Relaxed structures from a DFT study of the reaction NH3* + Cl* → NH2* + HCl* on Ir(111) precovered with 7.8 Cl per nm²

They can include metastable forms and reference structures, such as a clean host or a free molecule. Learned potentials proposed many of the starting structures, and made any amorphous part.

A slab (Cl8Ir96), relaxed in rev-vdW-DF2 with the first 64 atoms held:
104
Lattice="10.9144 0 0 -5.4572 9.4522 0 0 0 30" pbc="T T F"
Ir 1.364 0.788 6
Ir 4.093 0.788 6
Ir 6.822 0.788 6
Ir 9.55 0.788 6
Ir 0 3.151 6
Ir 2.729 3.151 6
Ir 5.457 3.151 6
Ir 8.186 3.151 6
Ir -1.364 5.514 6
Ir 1.364 5.514 6
Ir 4.093 5.514 6
Ir 6.822 5.514 6
Ir -2.729 7.877 6
Ir 0 7.877 6
Ir 2.729 7.877 6
Ir 5.457 7.877 6
Ir 0 0 8.228
Ir 2.729 0 8.228
Ir 5.457 0 8.228
Ir 8.186 0 8.228
Ir -1.364 2.363 8.228
Ir 1.364 2.363 8.228
Ir 4.093 2.363 8.228
Ir 6.822 2.363 8.228
Ir -2.729 4.726 8.228
Ir 0 4.726 8.228
Ir 2.729 4.726 8.228
Ir 5.457 4.726 8.228
Ir -4.093 7.089 8.228
Ir -1.364 7.089 8.228
Ir 1.364 7.089 8.228
Ir 4.093 7.089 8.228
Ir 0 1.575 10.456
Ir 2.729 1.575 10.456
Ir 5.457 1.575 10.456
Ir 8.186 1.575 10.456
Ir -1.364 3.938 10.456
Ir 1.364 3.938 10.456
Ir 4.093 3.938 10.456
Ir 6.822 3.938 10.456
Ir -2.729 6.301 10.456
Ir 0 6.301 10.456
Ir 2.729 6.301 10.456
Ir 5.457 6.301 10.456
Ir -4.093 8.665 10.456
Ir -1.364 8.665 10.456
Ir 1.364 8.665 10.456
Ir 4.093 8.665 10.456
Ir 1.364 0.788 12.684
Ir 4.093 0.788 12.684
Ir 6.822 0.788 12.684
Ir 9.55 0.788 12.684
Ir 0 3.151 12.684
Ir 2.729 3.151 12.684
Ir 5.457 3.151 12.684
Ir 8.186 3.151 12.684
Ir -1.364 5.514 12.684
Ir 1.364 5.514 12.684
Ir 4.093 5.514 12.684
Ir 6.822 5.514 12.684
Ir -2.729 7.877 12.684
Ir 0 7.877 12.684
Ir 2.729 7.877 12.684
Ir 5.457 7.877 12.684
Ir 8.185 0.001 14.949
Ir -1.357 2.368 14.875
Ir 1.361 2.365 14.876
Ir 4.096 2.352 14.882
Ir 6.837 2.354 14.88
Ir -2.728 4.733 14.944
Ir 2.729 4.727 14.912
Ir 5.469 4.732 14.871
Ir -4.088 7.084 14.943
Ir 4.083 7.104 14.892
Ir -5.453 9.447 14.86
Ir -2.725 9.447 14.931
Ir 0.015 9.45 14.938
Ir 0.007 4.727 14.964
Ir -1.355 7.067 14.955
Ir 1.362 7.088 14.971
Ir 0.015 1.565 17.007
Ir 4.1 3.925 17.005
Ir 6.821 3.949 17.044
Ir 2.732 1.549 17.105
Ir 5.459 1.541 17.081
Ir 8.221 1.577 17.083
Ir -1.351 3.917 17.102
Ir 1.377 3.903 17.095
Ir 2.751 6.308 17.094
Ir 5.448 6.302 17.081
Ir -4.074 8.673 17.089
Ir -1.366 8.676 17.078
Ir 4.114 8.689 17.068
Ir -2.739 6.303 17.166
Ir 0.019 6.281 17.172
Ir 1.367 8.679 17.161
Cl 5.541 3.075 18.994
Cl 2.067 2.726 19.147
Cl 8.971 2.733 19.139
Cl 4.042 6.135 19.132
Cl 5.506 9.166 19.085
Cl 0.219 5.945 19.44
Cl -3.03 6.312 19.452
Cl 1.465 8.973 19.451
